Computed values

compound	symmetry	method	result	expt.
CdHgZn2Te4	Cm	Stillinger-Weber (force field)	shear modulus (Hill average) 18.59 GPa; Young's modulus (Hill average) 49.38 GPa; Poisson's ratio (Hill average) 0.328; longitudinal speed of sound in a polycrystal 3.370 km/s; transverse speed of sound in a polycrystal 1.705 km/s; elastic Debye temperature 181.2 K	-
Pb7Se2Te5	C2/m	PBEsol	shear modulus (Hill average) 27.39 GPa; Young's modulus (Hill average) 68.69 GPa; Poisson's ratio (Hill average) 0.254; longitudinal speed of sound in a polycrystal 3.155 km/s; transverse speed of sound in a polycrystal 1.812 km/s	-
GaHg2AgSe4	I-42m, No. 121	SevenNet-l3i5 (machine-learned potential)	shear modulus (Hill average) 13.36 GPa; Young's modulus (Hill average) 36.45 GPa; elastic constant C11 57.32 GPa; elastic constant C12 40.06 GPa; elastic constant C13 39.19 GPa; elastic constant C33 52.80 GPa	-
In5P3Sb2	I-4m2	PBEsol	shear modulus (Hill average) 25.49 GPa; Young's modulus (Hill average) 66.26 GPa; elastic constant C11 94.95 GPa; elastic constant C12 28.22 GPa; elastic constant C13 43.57 GPa; elastic constant C33 75.57 GPa	-
In5Al2As7	R3m	PBEsol	shear modulus (Hill average) 29.24 GPa; Young's modulus (Hill average) 75.35 GPa; elastic constant C11 103.8 GPa; elastic constant C12 40.10 GPa; elastic constant C13 33.50 GPa; elastic constant C33 112.4 GPa	-
rock-salt ZrP	-	PET-OMAD-S (machine-learned potential)	shear modulus (Hill average) 59.21 GPa; Young's modulus (Hill average) 155.5 GPa; elastic constant C11 332.3 GPa; elastic constant C12 41.66 GPa; elastic constant C44 29.12 GPa; Poisson's ratio (Hill average) 0.313	-
InSbSe3	P2_1/m, No. 11	rVV10	shear modulus (Hill average) 15.45 GPa; Young's modulus (Hill average) 40.59 GPa; highest zone-centre vibration of the computed cell 200.2 cm⁻¹; Poisson's ratio (Hill average) 0.313	-
CsI	Fm-3m, No. 225	r2SCAN	shear modulus (Hill average) 4.34 GPa; Young's modulus (Hill average) 11.31 GPa; elastic constant C11 24.02 GPa; elastic constant C12 2.35 GPa; elastic constant C44 2.09 GPa; highest zone-centre vibration of the computed cell 64.41 cm⁻¹	CsI (CsCl type, Pm-3m): shear modulus = 7.37 GPa (286 K, Hill average from single-crystal constants, ultrasonic pulse); CsI (cubic, Pm-3m): Young's modulus = 18 GPa (293 K, polycrystal average from single-crystal data)